DFT results

Ba4AgIn (P4/mmm), Cd_{Ag}, 1/4 substitution
functional: HSE
N(E) within ~0.4 eV of E_F: 0.888 states/eV per atom

Cd2HgS2Se (Imm2), As_{Se}, 1/5 substitution
functional: r2SCAN+D3(BJ)
remark: doubtful: it includes the strain energy of another functional's geometry
ΔE_sub: 1.89 eV